First-principles data

When Ta at the Y position (Ta_Y) in rhombohedral yttrium oxyfluoride [R-3m] is calculated with DFT-r2SCAN, the closest tantalum–oxygen distance, charge state -3 is 1.97 Å and the displacement of Ta from the lattice site in charge state -3 is 0.72 Å.